Calculated properties

formula	symmetry	system	theory	remark	valence band maximum below the vacuum level [eV]
Na2CN2	C2/m	(010) surface, 4.9 Å film	N12	-	4.0
N2OTaY	Pmc21, no. 26	(110) face, 9.0 Å thick layer	vdW-DF-C09	-	4.5
InO3Si	P-31m, no. 162	(11-20) face, 9.5 Å thick layer	DFT-LDA	-	7.3
Cs2I6Th	-	(111)-oriented film, ~14 Å thick, indexed on the ordered crystal's axes, outermost I replaced by Cl	HSE06 hybrid DFT	-	6.2
MgZn3SeTe3	Cm	(010) surface, 4.3 Å film	HISS	-	6.6
O7PV3	-	(11-20)-oriented film, ~8 Å thick, indexed on the ordered crystal's axes, outermost V replaced by Ti	HSE06 hybrid DFT	-	6.9
CdI2	R-3m	sheet, 3 layers	rVV10	-	6.4
Mg2SeI2	P-3m1	sheet, 2 layers	r²SCAN+D3(BJ)	-	6.4
SrUO4	R-3m	(11-20) surface, 7.8 Å film	PBEsol+U	-	4.8
O4SrTe	P2/c, no. 13	(010) face, 12.1 Å thick layer	HSE06 hybrid DFT	-	6.6
KLi2F3	I4/mmm	(100) surface, 3.8 Å film	N12-SX	-	8.6
AuCaSb	-	(10-10)-oriented film, thickness ≈ 8 Å	WC	-	4.3
ordered WSe0.5Te1.5	P21/m, no. 11	isolated sheet, 1-layer-thick film	revTPSS	doubtful	5.0
GaN4PZn2	I-4, no. 82	(100) face, 11.1 Å thick layer	vdW-DF2	-	6.6
RbCdIrCl6	P312	(11-20) surface, 6.5 Å film	DFT (PBEsol)	-	6.1
H3LiMg	R-3, no. 148	(11-20) face, 5.0 Å thick layer	LAK	-	5.3
Ag5SeTe2	C2/c, no. 15	(110) face, 8.7 Å thick layer	HSE03	-	5.5
AgO8ScTe2	Cmmm, no. 65	(010) face, 3.6 Å thick layer	mBEEF	-	5.8
IrKS2	P-3m1, no. 164	(11-20) face, 11.0 Å thick layer	r2SCAN meta-GGA	-	3.5
InLiO6Si2	C2/c, no. 15	(001) face, 5.1 Å thick layer	HSE06 hybrid DFT	-	7.0
ordered Mg0.4Zn0.6S0.8Se0.2	Cm, no. 8	(010) face, 7.8 Å thick layer	HSE06 hybrid DFT	-	6.8
ordered Rb0.2Na0.8I	C2/m, no. 12	(010) face, 6.9 Å thick layer	HSE03	-	5.8
MnTa2F12	P-1	sheet, 1 layer	rVV10	-	7.1
NaSr3Sb2H	Immm	(100) surface, 4.7 Å film	HSE06 hybrid DFT	-	2.8